Computed values

## TaW$_2$MoN$_4$ in No. 156, (0001) biaxial strain, ε = -1.2%
DFT (PBEsol) results
density of states within about 0.2 eV of the Fermi level: 0.698 states/eV per atom
energy relative to the unstrained cell: 3.280 meV/atom
mean in-plane stress, positive in tension: -3.706 GPa

## Au$_3$Cu$_3$Sn$_2$ in No. 187, (0001) biaxial strain, ε = +1%
r2SCAN meta-GGA results
density of states within about 0.2 eV of the Fermi level: 0.257 states/eV per atom
mean in-plane stress, positive in tension: 0.734 GPa

## TiTaNb$_2$N$_4$ in No. 156, (0001) biaxial strain, ε = -3%
r2SCAN+D3(BJ) results
density of states within about 0.2 eV of the Fermi level: 0.218 states/eV per atom
energy relative to the unstrained cell: 47.00 meV/atom
mean in-plane stress, positive in tension: -25.87 GPa

## AgAl in No. 187, (0001) biaxial strain, ε = -2%
PBE+SOC results
density of states within about 0.2 eV of the Fermi level: 0.236 states/eV per atom
mean Fermi velocity: 9.829 10⁵ m/s

## WNb$_3$ in No. 10
PBE+SOC results
density of states within about 0.2 eV of the Fermi level: 1.046 states/eV per atom
mean Fermi velocity: 4.714 10⁵ m/s

## Ni3Sn2Bi2 in Cm, -3% biaxial strain in the (010) plane, other dimensions held
DFT-LDA results
remark: doubtful: the k-mesh, or the interpolation on it, may be too coarse
density of states within about 0.2 eV of the Fermi level: 0.392 states/eV per atom

## HfZrSn$_2$Te$_8$, nanosheet
DFT (PBE) results
density of states within about 0.2 eV of the Fermi level: 0.312 states/eV per atom

## ZrMoO4F2 in Pmmm
DFT (PBEsol) results
density of states within about 0.2 eV of the Fermi level: 0.238 states/eV per atom